{"formula": "NbSi5Mo2Ru4", "sg": "I4/mmm", "xc": "DFT (PBEsol)", "cell volume per atom [Å³ per atom]": 13.3}
{"formula": "SnHg3S4", "sg": "P-43m", "xc": "DFT (PBEsol)", "remark": "doubtful", "static dielectric constant ε0": 19.3}
{"formula": "ScGeSbS4", "sg": "R3m", "xc": "rVV10", "harmonic average of the effective mass of holes over crystal directions [m0]": 0.453, "arithmetic mean of the Voigt and Reuss shear moduli [GPa]": 23.27, "Hill-averaged Young's modulus [GPa]": 58.33, "stiffness matrix element C11 [GPa]": 93.30, "stiffness matrix element C12 [GPa]": 32.65}
{"formula": "FrKTiCl6", "sg": "F-43m", "xc": "r2SCAN meta-GGA", "cell volume per atom [Å³ per atom]": 29.6}
{"formula": "silica", "sg": "P21/c", "xc": "DFT-LDA", "calculated electronic band gap [eV]": 6.18, "expt.": "SiO2 (phase not stated): band gap = 9.0 eV (indirect)"}
{"formula": "BaNiSnGe2", "sg": "I4mm", "xc": "r2SCAN+SOC", "cell volume per atom [Å³ per atom]": 22.1}
{"formula": "HfZrGe2O8", "sg": "I-4m2", "case": "-1.5% biaxial strain parallel to (100)", "xc": "DFT (PBEsol)", "frequency of the lowest Γ-point optical mode (negative values denote imaginary frequencies) [cm⁻¹]": 75.82, "orientationally averaged electronic relative permittivity εr,∞": 4.406, "static refractive index n(0) averaged over directions": 2.099}
{"formula": "Ir3Au", "sg": "R-3m", "case": "+2% biaxial strain parallel to (0001), zero out-of-plane strain", "xc": "r2SCAN meta-GGA", "remark": "without LO-TO splitting", "maximum zone-center phonon frequency (no LO-TO splitting) [cm⁻¹]": 191}